Computed values

DD-PBE0 on HSE06 geometries predicts that the phosphorus–titanium complex (P<sub>Si</sub>–Ti<sub>Hf</sub>) in hafnon (hafnium silicate) (charge -3, spin 1, about C1 symmetry, nucleus: O with 1 P at 1.56 Å and 1 Hf at 2.05 Å, 2.83 Å from the atom with the most spin) has an isotropic ¹⁷O hyperfine constant A<sub>iso</sub> of -11.6 MHz, an A<sub>dip</sub>(¹⁷O) (A∥ = A<sub>iso</sub> + 2A_dip) of -2.21 MHz, a ¹⁷O quadrupolar coupling constant C<sub>Q</sub> of -5.95 MHz and a spin-up minus spin-down electron count in the atom's Voronoi cell of 0.034 electrons.
TASK predicts that C replacing O, plus added H, near the interface of an amorphous HfO<sub>2</sub> layer on amorphous In<sub>3</sub>GaZn<sub>2</sub>O<sub>8</sub> (distance from interface 1 into the amorphous In<sub>3</sub>GaZn<sub>2</sub>O<sub>8</sub>: 0.5 Å) (remark: one site in one model; a metastable level in HSE06; the glass itself may hold the carrier; the passivant doesn't stay bonded at the defect; the defect moves or rebonds away from this site; includes a wider rearrangement of the stack; the same calculation in HSE06 missed its lab check) has a defect level (+7/+5) above E<sub>V</sub> of a-In<sub>3</sub>GaZn<sub>2</sub>O<sub>8</sub> of 1.96 eV.
rev-vdW-DF2//r2SCAN+rVV10 gives the removal of one surface atom as WO2Br2(g) on initially bare m-WO<sub>3</sub>(001) after substitution of 0.9 O/nm² by 2 Br per O removed (lateral cell area of 1.08 nm²) (remark: not checked against measurements; an upper bound) a minimum removal energy over the sites sampled, any ligands coming from the surface of 3.52 eV.
r2SCAN predicts that an O atom (bonded to 3 Ga; 3.61 Å from the defect) at an O vacancy (charge +2; the missing O was bonded to 2 Ga and 1 Zn; nearest metals Zn at 2.2 Å, Ga at 2.7 Å, Ga at 3.3 Å, Ga at 3.5 Å and Zn at 3.5 Å) in amorphous ternary oxide containing gallium and zinc in a mole ratio of 2 to 1 (remark: not checked against measurements; a learned potential made the glass; without the cell's charged background, about 0.2 eV higher per unit of positive charge; with the core hole its sign may differ) has a ΔE<sub>B</sub>(O 1s, initial state) with respect to the pristine-film O average of 0.35 eV and an O 1s binding energy shift without final-state effects, relative to the same atom in the absence of the defect of 0.27 eV.
RPBE//r2SCAN+rVV10 predicts that the reaction La(NMe2)3* → La vacancy + La(NMe2)3(g) at a top La atom (originally bonded to 8 Cl) on LaCl3(10-10) (1.96 nm² cell) (remark: not checked against measurements; a state may be metastable) has an E<sub>des</sub> of the etch product of 1.08 eV.
LAK on r2SCAN geometries predicts that an O atom (bonded to 1 In, 1 Ga and 2 Zn; to 1 Ga and 2 Zn without the defect; 3.92 Å from the defect) at interstitial H (charge -1; as H on metal; nearest metals Zn at 1.7 Å, Zn at 1.8 Å, Zn at 1.9 Å, Zn at 2.4 Å and Ga at 3.1 Å) in In-Ga-Zn oxide (amorphous, 1:3:6 metal atomic ratio) (remark: such values missed their lab check; a learned potential made the glass; usually not the lowest form at this charge; includes a lasting rearrangement of the glass) has a ¹⁷O C_Q of -3.01 MHz.
HSE06 on r2SCAN geometries predicts that an O atom (bonded to 3 Ga at 1.83 to 1.92 Å) (the lower in coupling of 2 such) in Ga<sub>2</sub>O<sub>3</sub> (amorphous) (defect-free quenched configuration #5) (remark: such values missed their lab check; a learned potential made the glass) has a ¹⁷O C_Q of 6.35 MHz.
rev-vdW-DF2 gives the band of the Hf-S stretch of S bonded to Ge and Hf (mixed with the Ge-S stretch of S bonded to Ge and Hf; one mode per cell) at the reacting site after the step S-H* + HfCl4 → S-HfCl3* + HCl on (SH + H)/Ge(100)-(2×1) with one pair on every dimer and all pairs oriented alike along the row (lateral cell size 1.3 nm²) (remark: the product may have lower forms) a vibrational frequency in the harmonic approximation of 347 cm^-1.
r2SCAN predicts that interstitial H (charge -1; with two electrons trapped on metals) in amorphous ternary oxide containing indium and gallium in a mole ratio of 1 to 1 (remark: not checked against measurements; a learned potential made the glass; without the cell's charged background, about 0.2 eV higher per unit of positive charge; with the core hole its sign may differ; some sites may ionize in a larger cell; some sites aren't minima in HSE06; most sites include a lasting rearrangement of the glass; most sites are probably less stable than at charge +1) has an initial-state O 1s ⟨E<sub>B</sub>(with defect) − E<sub>B</sub>(without defect)⟩ over the same non-OH O atoms within 4 Å of the defect (average of 32 sites) of -0.06 eV, an initial-state O 1s core-level shift (CLS) in binding energy, averaged over non-OH O within a 4 Å radius of the defect versus the same atoms in the pristine host, lowest among 32 defect sites of -0.29 eV and an initial-state O 1s BE shift (avg. over non-OH O within 4 Å of the defect vs. same atoms without it, max. of 32 sites) of 0.27 eV.
r2SCAN predicts that an O atom (bonded to 3 In and 1 Zn; 2.61 Å from the defect) at an O vacancy holding one H (charge -1; as H on metal; the missing O was bonded to 4 In; nearest metals In at 2.2 Å, In at 2.3 Å, In at 2.5 Å, In at 2.6 Å and Ga at 3.5 Å) in amorphous In-Ga-Zn oxide (In:Ga:Zn = 3:1:1) (remark: not checked against measurements; a learned potential made the glass; it may ionize in a larger cell; metals trap two of the electrons, and in HSE06 such forms are almost never as stable as charge +1; without the cell's charged background, about 0.2 eV higher per unit of positive charge; with the core hole its sign may differ) has a ΔE<sub>B</sub>(O 1s, initial state) with respect to the pristine-film O average of 0.35 eV and an O 1s binding energy shift without final-state effects, relative to the same atom in the absence of the defect of 0.43 eV.
r2SCAN on HSE06 geometries predicts that the germanium–yttrium complex (Ge<sub>Al</sub>–Y<sub>Al</sub>) in 2H-aluminum nitride (charge 0, spin 1/2, about C1 symmetry, nucleus: Al with 4 N at 1.83 to 1.91 Å, 3.19 Å from the atom with the most spin) (remark: this charge is never the stable one; the isotropic part lacks core polarization) has an isotropic ²⁷Al HFCC of 11.6 MHz and an axial part b of the aluminum-27 hyperfine interaction (A∥ = A<sub>iso</sub> + 2b) of 1.38 MHz.
r2SCAN gives an adatom of zirconium on the C49 ZrSi<sub>2</sub>(130) surface whose outermost layer is silicon (bulk-truncated surface, most stable termination) (remark: this method missed its lab check on pure metals' adatoms; its lowest form is Si vacancy plus Si adatom plus Zr adatom; a lower path may exist; may depend on the cell's size; uses lower magnetic states in which it wasn't relaxed; this ideal face wouldn't be stable in equilibrium) an activation energy for migration along [001] of 1.05 eV, an E<sub>a</sub> of diffusion ∥ [001], formation energy included, stoichiometric crystal at 300 °C of 2.73 eV, an energy of the saddle point for diffusion in the [001] direction with respect to the unreconstructed defect of 0.81 eV, a diffusion barrier E<sub>m</sub> perpendicular to [001] of 2.74 eV, an activation energy Q for diffusion transverse to [001], formation plus migration, at exact stoichiometry and 300 °C of 4.41 eV and a migration energy perpendicular to [001] referenced to the lowest metastable state on the path of 2.21 eV.
binary-encounter-Bethe (BEB) theory on G0W0 levels//ωB97X-D3(BJ) predicts that gaseous Mg(EtCp) (name: (ethylcyclopentadienyl)magnesium) (remark: this method missed its lab check) has a peak total electron-impact ionisation cross-section of 21.4 Å².
ωB97M-V/SMD//B3LYP-D4 predicts that the aqueous cleavage of the Si-Si bond of Si(OH)3-SiH2PH2 (a cluster model of phosphorus-doped silicon) by water (associative pathway in pure water, 3 extra explicit H2O) (remark: this method missed its lab check) has an effective activation Gibbs energy at 25 °C (maximum rise above the lowest preceding minimum, reactants included) of 94.5 kJ mol⁻¹ and a log10 of the reaction rate per bond in 1/s from the Eyring equation for pure water at 25 °C of -3.8.
harmonic transition-state theory on r2SCAN+rVV10//rev-vdW-DF2 predicts that the surface reaction cyclo[CH<sub>2</sub>CH<sub>2</sub>CH<sub>2</sub>CH<sub>2</sub>CH<sub>2</sub>CH<sub>2</sub>](ads) → cyclo[CH<sub>2</sub>CH<sub>2</sub>CH<sub>2</sub>CH<sub>2</sub>CH<sub>2</sub>CH](ads) + H(ads) on Ti<sub>5</sub>Si<sub>3</sub>(0001) with mixed Si/Ti termination (remark: the same calculation in rev-vdW-DF2 missed its lab check on barriers; run without spin, with rev-vdW-DF2's change with spin added; the program warned about an electronic state) has a log10 of the forward rate constant in s⁻¹ at 200 °C of 8.8, a log10 of the forward rate constant in s⁻¹ at 300 °C of 9.3, a log10 of the forward rate constant in s⁻¹ at 400 °C of 9.7, a log10 of the backward rate constant in site⁻¹ s⁻¹ at 300 °C and unit coverages of -6.6 and a log10 of the reaction probability per incident gas molecule at 300 °C of -0.3.
RPBE on r2SCAN geometries predicts that substitutional antimony on the silicon site in tetragonal tungsten disilicide (space group I4/mmm, tetragonal) (Δμ<sub>i</sub> ≤ 0 and vacancy E<sub>f</sub> ≥ 0 as the only bounds on the rich limits, no limits from other compounds) (remark: not checked against measurements; may not be converged with the cell's size) has a Sb impurity formation energy in the W-rich limit, referenced to bulk Sb of 2.24 eV and a Sb impurity formation energy in the Si-rich limit, referenced to bulk Sb of 2.70 eV.
HSE06 (relaxed in HSE06) gives interstitial H in amorphous In-Ge-O with an In/Ge atomic ratio of 5/1 (Fermi level at the conduction band edge, relative to ½H<sub>2</sub>) (remark: a learned potential made the glass; not checked against measurements) a standard deviation of the site-dependent formation energy for the charge state q = +1 of 0.28 eV and an intersite standard deviation of the energy of formation at charge -1 (hydride centres only at charge -1) of 0.25 eV.
optB88-vdW//rev-vdW-DF2 gives the reaction cyclo[CCCH2CHCHCHCHCH]* → cyclo[CCCH2CHCCHCHCH]* + H* on Rh(100) (remark: the same calculation in rev-vdW-DF2 missed its lab check) a reaction barrier measured from the adsorbed reactant of 0.61 eV.
optB88-vdW//rev-vdW-DF2 gives the reaction AlH3(N(CH3)3)* → AlH2(N(CH3)3)* + H* on Al/Ni-terminated NiAl(110) precovered with 3.0 Me-amd per nm² (1.64 nm² cell, Me-amd: N,N'-dimethylacetamidinate) (remark: the same calculation in rev-vdW-DF2 missed its lab check on clean surfaces' barriers; getting through the layer probably has a higher barrier) a reaction barrier measured from the adsorbed reactant of 0.40 eV and a TS energy vs. gas-phase reactant of -0.18 eV.
ωB97X-D3(BJ) predicts that the gas-phase insertion MoCp2Cl2 + SiF2 → Mo(SiClF2)Cp2Cl has a distance between the Mo and Cl atoms of the reacting bond in the first reactant of 2.44 Å, a Mayer bond order of the reacting Mo-Cl bond in the first reactant of 0.91 and a q<sub>Hirshfeld</sub>(Mo) in the first reactant of 0.50 e.
LDA predicts that Mn substituting for Al at the Σ5 (310)[001] symmetric tilt grain boundary in θ-CuAl2 (2.2 solute atoms per nm²) (remark: may include another fault beside the boundary) has a Mn impurity moment of 3.17 Bohr magnetons.
r2SCAN predicts that an O atom (bonded to 1 Ga and 3 Zn; 2.63 Å from the defect) at an O vacancy holding one H (charge -1; as H on metal; the missing O was bonded to 5 Zn; nearest metals Zn at 2.0 Å, Zn at 2.0 Å, Zn at 2.2 Å, Zn at 2.4 Å and Zn at 2.5 Å) in amorphous Ga-Zn oxide (Ga:Zn = 1:5) (remark: not checked against measurements; a learned potential made the glass; it may ionize in a larger cell; metals trap two of the electrons, and in HSE06 such forms are almost never as stable as charge +1; without the cell's charged background, about 0.2 eV higher per unit of positive charge; with the core hole its sign may differ) has a ΔE<sub>B</sub>(O 1s, initial state) with respect to the pristine-film O average of 0.22 eV and an O 1s binding energy shift without final-state effects, relative to the same atom in the absence of the defect of 0.05 eV.
optB88-vdW//rev-vdW-DF2 gives the reaction Ru(acac)2(CO)2* → Ru(acac)(CO)2* + acac* on Al-terminated RuAl(100) precovered with 11.2 H per nm² (1.61 nm² cell, acac: acetylacetonate) (remark: the same calculation in rev-vdW-DF2 missed its lab check on clean surfaces' barriers; any barrier to entering the layer is left out; the saddle is mainly another motion than the bond's breaking) a TS energy vs. gas-phase reactant of -4.88 eV.
HSE06 on r2SCAN geometries predicts that an O atom (bonded to 4 In; 3.72 Å from the defect) at interstitial H (charge +1; as a hydroxyl; nearest metals Zn at 2.5 Å, In at 2.5 Å, Ga at 2.7 Å, In at 2.7 Å and In at 2.9 Å) in amorphous In-Ga-Zn oxide (In:Ga:Zn = 2:1:1) (remark: such values missed their lab check; a learned potential made the glass; includes a lasting rearrangement of the glass) has a ¹⁷O C_Q of -3.45 MHz.